{"compound": "Ca3GeCl3", "space_group": "Pm-3m", "method": "r²SCAN+rVV10", "remark": "the magnetic order is undecided", "maximum local moment m_max [Bohr magnetons]": 0.13, "net magnetization [T]": 0.02, "Fermi-level spin polarization magnitude [%]": 16, "energy gain of the FM state over the most stable alternative spin configuration [meV per magnetic atom]": 3}
{"compound": "Ti9N8", "space_group": "P-31m", "method": "r²SCAN", "magnetic moment [μB per atom]": 0.00}